First-principles data

Task: estimate the PBE0-D3(BJ)//ωB97X-D3(BJ) result for dissociative electron ionisation of an isolated OsH3 molecule giving neutral OsH2, H⁺ and 2 outgoing electrons (remark: not checked against measurements).
Answer: thermochemical threshold energy at 0 K 16.55 eV

Task: estimate the r2SCAN + SOC + Boltzmann transport with a constant mean free path result for ZrPtAl [P-62c] (DFT-r2SCAN optimised crystal structure) (remark: the same calculation in r2SCAN missed its lab check; so anisotropic that a polycrystal's value can lie far from the mean).
Answer: ordinary weak-field Hall coefficient at 295 K (negative if electron-like) (field along a) 1.99 ×10⁻¹⁰ m³/C, ordinary weak-field Hall coefficient at 295 K (negative if electron-like) (field along c) 17.5 ×10⁻¹⁰ m³/C and ordinary weak-field Hall coefficient at 295 K (negative if electron-like) (averaged over directions) 7.18 ×10⁻¹⁰ m³/C

Task: estimate the r2SCAN+rVV10//rev-vdW-DF2 result for the elementary step *SiH → *H + *Si on Ru(0001) (remark: not checked against measurements).
Answer: reaction energy (each species adsorbed separately) -0.25 eV

Q: What does PBEsol + a wind-force scattering model give for the vacancy-mediated W self-diffusion jump in pentatungsten trisilicide [I4/mcm] (2.87 Å hop between equivalent W 16k sites, jump vector (0.15, 0, -0.5) in fractional coordinates) (remark: the same calculation in r2SCAN missed its lab check; its sign is often wrong in transition metals)?
A: The electron-wind coefficient K, the wind's effective charge times the resistivity (negative if pushed along the electron flow) (current along the jump) is -263 μΩ cm.

Task: estimate the HSE06 on r2SCAN+rVV10 geometries result for rock-salt Al0.67Sc0.33N co-doped with 2.08 at.% Mg and 2.08 at.% Ti (cation basis) (fully relaxed, single Al30Sc16TiMgN48 SQS) (remark: this method missed its lab check).
Answer: calculated band gap (counting any defect levels) 2.21 eV

Q: What does r2SCAN-D4//ωB97X-D3(BJ) give for the gas-phase dissociative electron attachment e⁻ + TiMe4 → TiMe3 + CH3⁻ (remark: not checked against measurements)?
A: The thermochemical threshold energy at 0 K is 2.81 eV.

Q: What does r2SCAN give for an In atom (neighbours O at 2.07, 2.08 and 2.12 Å; H at 1.76 Å; nearest metal Ga at 3.28 Å; 1.76 Å from the defect) at an O vacancy holding two H (charge +2; as one H on metal and a hydroxyl; the missing O was bonded to 2 In and 1 Ga; nearest metals In at 2.1 Å, In at 2.4 Å, Ga at 2.4 Å, Ga at 3.2 Å and Zn at 3.5 Å) in a-InGaZnO (In:Ga:Zn = 3:1:2) (remark: not checked against measurements; a learned potential made the glass; without the cell's charged background, about 0.2 eV higher per unit of positive charge; with the core hole its sign may differ)?
A: The initial-state In 1s binding-energy shift (relative to its element's mean in the defect-free film) is 0.57 eV and the initial-state In 1s binding-energy shift (relative to the same atom without the defect) is 0.43 eV.

Task: estimate the transition-state theory on r2SCAN+rVV10 result for the reaction Ru(PhEt)(Et-chd) → C16H21Ru* + H* (by C-H scission; Ru(PhEt)(Et-chd) = (1-ethyl-1,4-cyclohexadiene)(ethylbenzene)ruthenium) on clean W(110) (10 Pa gas pressure, 1.13 nm² cell) (remark: this method missed its lab check on sticking probabilities; crowded by its periodic images; the adsorbed molecule has a nearly broken bond).
Answer: log10 of the net rate per site in s⁻¹, ignoring competing reactions (150 °C) 4.2, log10 of the net rate per site in s⁻¹, ignoring competing reactions (250 °C) 4.1, log10 of the net rate per site in s⁻¹, ignoring competing reactions (350 °C) 4.1 and log10 of the net rate per site in s⁻¹, ignoring competing reactions (450 °C) 4.0

Task: estimate the HSE06 result for titanium on the hafnium site in baddeleyite-type hafnia (charge +1, spin 1/2, about C1 symmetry, nucleus: O with 3 Hf at 2.03 to 2.18 Å, 2.76 Å from the atom with the most spin).
Answer: isotropic ¹⁷O hyperfine coupling a -7.25 MHz, axial ¹⁷O hyperfine coupling b (A∥ = a + 2b) -6.94 MHz, net spin on the atom (in its Voronoi cell) 0.038 electrons, net s spin on the atom (in its PAW sphere) 0.001 electrons and net p spin on the atom (in its PAW sphere) 0.036 electrons

Q: What does PBE0-D3(BJ)/SMD//B3LYP-D4 with no outer waters give for the aqueous complexation reaction [Ce(H2O)8]³⁺ + F⁻ = [CeF(H2O)7]²⁺ + H2O (remark: the same calculation in ωB97M-V/SMD missed its lab check; the method's mean absolute error on like measurements is 8.8 log units)?
A: The log10 of the binding constant at 25 °C is 18.5.

Q: What does r2SCAN+rVV10 give for one In atom on a free-standing pristine TiS2 monolayer with the octahedral 1T structure (adsorption site, 48-atom periodic sheet)?
A: The work function (on the atom's side) is 5.17 eV.

Task: estimate the ωB97M-V//r2SCAN+rVV10 result for the reaction O-H* + Hf(MeCp)2Me(OMe) → O-Hf(MeCp)2Me* + MeOH (Hf(MeCp)2Me(OMe) = methoxo(methyl)bis(methylcyclopentadienyl)hafnium) at a full inhibitor layer of (dimethylamino)trimethylsilane (bound by SiMe3(NMe2) + H* → SiC3H9* + C2H7N; 2.8 per nm²), less one molecule per cell, on non-crystalline SiO2 with 4.1 surface OH groups per square nanometer (1.45 nm² of surface per supercell) (remark: not checked against measurements; one patch of a glass that a learned potential made; the separated products may be too high; the slab has a lower form).
Answer: reaction energy (from the separated reactants to the separated products) 0.02 eV

Task: estimate the rev-vdW-DF2//r2SCAN+rVV10 result for the reaction O-[C5H13O2Si]* + MoO2Cl2 → O-MoOCl2(O[C5H13O2Si])* at a full inhibitor layer of trimethoxy(propyl)silane (bound by Si(nPr)(OMe)3 + H* → SiC5H13O2* + CH4O; 2.0 per nm²) on amorphous TiO2 with 4.1 OH per nm² (1.46 nm² cell) (remark: not checked against measurements; one patch of a glass that a learned potential made).
Answer: reaction energy (from the separated reactants to the adsorbed products) -0.40 eV

Q: What does r2SCAN give for a-HfO2/a-InGa3Zn2O8 interface with a nearby oxygen vacancy (4.1 Å deep in the a-InGa3Zn2O8 layer measured from interface 1, bonded to 1 Ga and 2 In) (remark: one site in one model; one charge is only metastable; the glass itself may hold the carrier; the same calculation in HSE06 missed its lab check)?
A: The transition level above valence band of amorphous InGa3Zn2O8 (+1/0) is 1.85 eV.

Task: estimate the HSE06 result for indium on the boron site in cubic boron nitride (uncharged) (remark: from a small supercell, whose images affect the defect strongly).
Answer: distance from In to N (the 4 nearest N) 1.90 Å and stretching force constant between In and N (the 4 nearest N) 27.9 eV/Å²

Q: What does r2SCAN+rVV10//rev-vdW-DF2 give for the reaction Al(CH3CH(CH2)CH3)3* + TiF4* → Al(CH3CH(CH2)CH3)3F* + TiF3* on Al-terminated γ-TiAl(110) (remark: this method puts whole depositions too far uphill; the energy of spin polarization is rev-vdW-DF2's; the slab's lower magnetic state isn't used)?
A: The reaction energy (each species adsorbed separately) is 0.44 eV.

Q: What does ωB97M-V//ωB97X-D3(BJ) give for the gas-phase dissociative ionization e⁻ + HfCpMe2 → HfMe2 + Cp⁺ + 2 e⁻ (remark: not checked against measurements; the spin-orbit correction may lower a closed shell slightly too much)?
A: The thermochemical threshold energy at 0 K is 12.75 eV.

Task: estimate the ωB97M-V/SMD//B3LYP-D4 with 12 explicit outer waters result for the anation of aqueous [RuF3(H2O)3] by F⁻ to give [RuF4(H2O)2]⁻ and H2O (remark: this method missed its lab check; the method's mean absolute error on like measurements is 1.8 log units).
Answer: log10 of the binding constant at 25 °C -1.0 and standard Gibbs energy of reaction at 25 °C 5.8 kJ/mol

Task: estimate the rev-vdW-DF2 result for SiF3N(CH3)2/TaSi2(10-12) (Si-terminated).
Answer: C-N bond length within the adsorbate 1.48 Å, N-Si bond length within the adsorbate 1.73 Å and longest Si-F bond length within the adsorbate 1.59 Å

Task: estimate the r2SCAN ΔSCF on r2SCAN+rVV10 geometries result for a C atom (in CO; bonded to O, and to Ni of the surface) of reacted Cr(CO)6 (split into C5CrO5 (on Ni and Si) and CO (on Ni)) on bare NiSi(010), in the setting Pnma, whose b is the shortest axis (coverage 0.89 per nm²) (remark: its lab check passed, but had no case like this; the thin slab distorts; the surface is metastable, as it has a lower form; other products may be lower).
Answer: core-level C 1s binding energy (from the Fermi level, calibrated to one measured line) 286.14 eV

Q: What does CCSD(T)//ωB97X-D3(BJ) give for the gas-phase dissociative electron attachment e⁻ + Sn(OtBu) → Sn⁻ + OtBu (remark: not checked against measurements)?
A: The thermochemical threshold energy at 0 K is 2.07 eV.

Task: estimate the r2SCAN+rVV10 result for Os on W's site in free-standing monolayer 2H-WSe2 (remark: a lower bound, as the guest's own compounds aren't counted; not checked against measurements).
Answer: formation energy when neutral (W-rich, with Os from hcp Os) 2.65 eV and formation energy when neutral (Se-rich, with Os from hcp Os) 1.03 eV

Q: What does r2SCAN give for H interstitial in amorphous In-Sn-Zn-O (In:Sn:Zn = 3:1:2) (hydroxyl O bridging two In at 2.14 and 2.26 Å and one Zn at 2.19 Å, 1.59 Å between H and the next-closest O, defect in the -1 state) (remark: a learned potential made the glass; this method's wavenumbers just missed their lab check)?
A: The harmonic O-H stretch wavenumber is 3022 cm-1, the O-H bond length is 0.997 Å and the Bader charge of H is 0.63 e.

Q: What does RPBE on rescaled r2SCAN geometries give for an additional C atom in a-W2N (in one cell, at the most stable site, with nearby atoms W 2.04, W 2.05, W 2.17, W 2.21, W 2.22, W 2.42 Å away, without zero-point energy) (remark: not checked against measurements; a learned potential made the glass)?
A: The solution energy at the most stable site (per atom, from diamond) is -0.26 eV.

Q: What does ωB97X-D3(BJ) give for gaseous NEt3⁺ (doublet, cation of: triethylamine)?
A: The Hirshfeld charge on each CH3 group is 0.12 e, the Hirshfeld charge on each CH2 group is 0.18 e, the Hirshfeld charge on the N atom is 0.10 e, the Hirshfeld spin population on each CH3 group is 0.05, the Hirshfeld spin population on each CH2 group is 0.07 and the Hirshfeld spin population on the N atom is 0.65.

Q: What does r2SCAN give for an O atom (bonded to 2 In and 1 Ga; 3.23 Å from the defect) at interstitial H (charge -1; as a hydroxyl; nearest metals Ga at 2.4 Å, Zn at 2.6 Å, In at 2.8 Å, In at 2.9 Å and Ga at 3.2 Å) in amorphous In-Ga-Zn oxide (In:Ga:Zn = 1:4:1) (remark: not checked against measurements; a learned potential made the glass; metals trap two of the electrons, and in HSE06 such forms are almost never as stable as charge +1; without the cell's charged background, about 0.2 eV higher per unit of positive charge; with the core hole its sign may differ)?
A: The initial-state O 1s binding-energy shift (relative to its element's mean in the defect-free film) is -0.58 eV and the initial-state O 1s binding-energy shift (relative to the same atom without the defect) is -0.66 eV.

Q: What does ωB97X-D3(BJ) (ωB97X-V for some structures) give for the gas-phase reaction MoOF4 + cyclo[NHSiH2NHSiH2] → MoO(cyclo[NSiH2NHSiH2])F3 + HF (second reactant: a molecular model of a silazane ring of two Si; surface modeled: silicon nitride) (remark: a structure keeps a stray imaginary mode)?
A: The activation entropy at 298 K and 1 bar (from separated reactants, singlet path) is -172.2 J/(mol K) and the zero-point contribution to the activation enthalpy (from separated reactants, singlet path) is -5.9 kJ/mol.

Task: estimate the LC-ωPBE-D3(BJ)/SMD//B3LYP-D4 with no outer waters result for the reaction [Ge(HO2)(OH)3(H2O)] + H2O2 ⇌ [Ge(HO2)2(OH)2(H2O)] + H2O in aqueous solution (ligand, in any protonation state: peroxide) (remark: not checked against measurements, and ωB97M-V/SMD's mean absolute error on binding constants is 8.1 log units).
Answer: log10 of the equilibrium constant at 25 °C -3.5

Task: estimate the RPBE result for Ge at the Σ5 (210)[001] symmetric tilt grain boundary in fcc Cu (one solute atom per 0.86 nm²) (remark: only its sign in r2SCAN was checked against measurements).
Answer: Rice-Wang change in the work of separation per solute atom (negative if embrittling) (solute at its most stable site on either fracture surface) -0.41 eV

Q: What does CCSD(T)//PBE0-D3(BJ) give for the gas-phase reaction MoF3(OH)2 → MoF2(OH)2 + F?
A: The bond dissociation enthalpy at 298 K is 424.3 kJ/mol.

Q: What does LDA + Kubo-Greenwood on PBEsol geometries give for a random distribution of W on the Ta sublattice of tantalum carbide [Fm-3m] (6% of Ta sites, equivalent to 2.9 per 100 total lattice sites, no thermal vibrations, isotropic average) (remark: not checked against measurements)?
A: The residual resistivity is 6.4 μΩ cm and the residual resistivity per defect concentration is 2.2 μΩ cm per % of sites.

Task: estimate the r2SCAN+rVV10 result for HfO2 in the orthorhombic Pbcn structure with 6.25% Lu and 6.25% Nb substitution on the cation sublattice (fully relaxed, single Hf28Lu2Nb2O64 SQS).
Answer: effective coordination number of O 2.9 and mean bond length of O 2.076 Å